AM05 predicts that sodium tantalum niobium oxide (Na<sub>2</sub>TaNbO<sub>6</sub>) in R3 (+1.5% biaxial strain in the (0001) plane, other dimensions held) (remark: doubtful) has a hole mass (harmonic mean over directions) of 2.829 m_e. DFT-PBEsol predicts that CaCu5-type GdCu<sub>5</sub> (+1% uniaxial strain along [11-20]) has a magnetic moment of 1.2 μB/atom.